## orthorhombic Hf2Zn3In [Fmmm]
HSE06 results
density of states within about 0.4 eV of the Fermi level: 0.367 states/eV per atom

## (10-10)-oriented trigonal ScAg2InO4 surface [P-3m1], 11.2 Å film
PBEsol results
surface energy: 0.75 J/m²

## triclinic Al12GeP7As2Sb2 [P1], close pair
r2SCAN results
remark: doubtful: the reference from which the result counts may be unsound
interaction energy of the pair (negative for attraction): -0.249 eV

## Pt2Sn3 [P63/mmc], Sc substituting for Sn (10-fold site), 4.17% Sc
LDA results
density of states within about 0.4 eV of the Fermi level: 0.341 states/eV per atom